Zn2AuY3 (P-3m1, No. 164)
functional: HSE06
density of states within about 0.4 eV of the Fermi level: 0.558 states/eV per atom

Al3PNSb (P3m1, No. 156)
functional: HSE06
density of states within about 0.4 eV of the Fermi level: 0.120 states/eV per atom
elastic constant C11: 39.81 GPa
elastic constant C12: 112.1 GPa
elastic constant C13: 64.45 GPa
elastic constant C33: 192.3 GPa
elastic constant C44: 21.75 GPa